At the r²SCAN level, Y2ZnGa5 [I4mm] shows an interband ε2 (0.5 eV) of 60, an interband ε2 (0.75 eV) of 54, an interband ε2 (1 eV) of 32, an interband ε2 (1.25 eV) of 47, an interband ε2 (1.5 eV) of 53 and an interband ε2 (2 eV) of 37.
According to r2SCAN+rVV10, La4PRhS2 [P2/m, #10] has a volume of 26.3 Å³/atom.
According to r²SCAN, Lu4MnS7 [Cm, #8] has a hole mass (at 17° from the normal to the ab plane) of 1.1 m_e, a hole mass (along b) of 5.9 m_e and a hole mass (at 17° from a) of 33 m_e.
At the r2SCAN+U level, CeZr2F11 [Ibam] shows a calculated least direct gap of 2.01 eV.
According to r²SCAN, 4H-SiC [P63mc] has an elastic constant (C11) of 526 GPa, an elastic constant (C12) of 109 GPa, an elastic constant (C13) of 51.1 GPa, an elastic constant (C33) of 575 GPa and an elastic constant (C44) of 172 GPa. Experiment gives it a C11 of 502 GPa (hexagonal (4H, 6H), single crystal, one value given for both 4H and 6H), a C12 of 95 GPa (hexagonal (4H, 6H), single crystal, one value given for both 4H and 6H), a C13 of 52 GPa (4H, 300 K), a C33 of 547 GPa (4H, 298 K, Brillouin scattering) and a C44 of 169 GPa (hexagonal (4H, 6H), single crystal, one value given for both 4H and 6H).
At the r2SCAN+U level, Fe3IrO12Sr4 [P4/m, #83] shows an electrons per atom (filled shells, Fe 3d) of 5.6, a band centre from the valence band top (filled shells, Fe 3d) of -5.93 eV, an electrons per atom (filled shells, Ir 5d) of 6.0, a band centre from the valence band top (filled shells, Ir 5d) of -5.35 eV, an electrons per atom (filled shells, O 2p) of 5.1 and a band centre from the valence band top (filled shells, O 2p) of -2.78 eV.
At the r²SCAN level, FSi3Sr5 [I4/mcm, #140] shows a shear modulus of 26.8 GPa, a Young's modulus of 65.3 GPa, a Poisson ratio of 0.22, a density of 3.51 g/cm³, a hydrostatic bulk modulus of 38.8 GPa and a universal anisotropy index of 0.17.
At the r2SCAN+rVV10 shifted to the HSE06 gap level, NaTl2AlBr6 [P-3m1] shows an onset of direct absorption at 1 per μm of 4.83 eV, a calculated onset above band gap of 0.48 eV, an onset of direct absorption at 10 per μm of 5.09 eV, a direct absorption at 589 nm of 0.00 per μm and an efficiency of an ideal solar cell 0.5 μm thick by direct absorption of 0.0 %.
According to r²SCAN, AlGa4Rh5 [P4/mmm, #123] has a colour CIELAB (L*) of 73, a colour CIELAB (a*) of -2, a colour CIELAB (b*) of -2 and a colour CIELAB (C*) of 3.
According to r²SCAN, Cu2Pt5Y3 [P4/mbm, #127] has an interband ε2 (3 eV) of 10 and an interband ε2 (5 eV) of 7.8.
According to r2SCAN+rVV10, C12H16Cl2CuN8 [C2/c] has a net magnetic moment of 0.03 μB/atom.
According to r²SCAN, NO2Zr6 [Pnnm, #58] has an interband ε2 (0.5 eV) of 32, an interband ε2 (0.75 eV) of 26, an interband ε2 (1 eV) of 25, an interband ε2 (1.25 eV) of 23, an interband ε2 (1.5 eV) of 19 and an interband ε2 (2 eV) of 17.
At the r²SCAN level, F8Na2PuTh [I-4m2, #119] shows a net magnetic moment of 0.50 μB/atom.
According to r2SCAN+rVV10, AuNa2Rb3Sb2 [R-3m, #166] has a volume of 33.5 Å³/atom.
At the r²SCAN level, YAgAuAl [F-43m] (remark: metallic, and in good metals electrons carry most of the heat) shows a bulk over shear modulus of 7.29, a longitudinal sound speed of 3.68 km/s, a transverse sound speed of 1.25 km/s, a mean sound speed of 1.42 km/s, a Debye temperature of 157 K and a minimum lattice thermal conductivity of 0.47 W/(m K).
At the r2SCAN shifted to the HSE06 gap level, AgGe2LaS6 [C2/c, #15] shows a refractive index at long wavelengths of 2.48, an electronic permittivity of 6.15, a refractive index at 589 nm of 2.68, a birefringence at long wavelengths of 0.096, a birefringence at 589 nm of 0.108 and an onset of direct absorption at 1 per μm of 2.69 eV.
At the r2SCAN+U+rVV10 shifted to the HSE06 gap level, GeO3Ti [R-3, #148] shows a refractive index at long wavelengths of 2.32, an electronic permittivity of 5.37, a refractive index at 589 nm of 2.53, a birefringence at long wavelengths of 0.170, a birefringence at 589 nm of 0.236 and an onset of direct absorption at 1 per μm of 2.32 eV.
At the r2SCAN+U level, Ca2V3O8 [C2/m] shows a magnetisation of 0.22 T.
At the r²SCAN level, La2MnP4Pd3 [P-4m2, #115] shows a resistivity times mean free path along worst axis of 50.2 ×10⁻¹⁶ Ω m².
At the r2SCAN+rVV10 level, BiCsGeS4 [P21/c, #14] shows an electron density of states mass of 0.83 m_e, an effective density of conduction states at 300 K of 1.9e+19 per cm³, a distance to the next conduction band of 0.00 eV, a hole mass of 2.4 m_e, a hole density of states mass of 5.5 m_e and an effective density of valence states at 300 K of 3.2e+20 per cm³.
According to r²SCAN, Ga4LaY [I-4m2, #119] has a formation energy of -0.77 eV/atom.
According to r2SCAN+rVV10, CrO3 [Ama2] has a formation energy of -1.66 eV/atom. Experiment gives CrO3 (Ama2) a formation enthalpy of -589.5 kJ/mol, or -1.527 eV/atom (298.15 K).
According to r²SCAN, Pd8As2S [C2/m] has a plasma frequency of 3.52 eV, a rms Fermi velocity of 3.80 ×10⁵ m/s, a resistivity times mean free path of 16.6 ×10⁻¹⁶ Ω m², a lowest plasma frequency of 2.69 eV, a highest plasma frequency of 3.96 eV and a resistivity times mean free path along best axis of 13.4 ×10⁻¹⁶ Ω m².
According to r2SCAN+rVV10, AcCl6In2Rb [R3, #146] has an electron mass (in the ab plane) of 1.9 m_e and an electron mass (along c) of 1.3 m_e.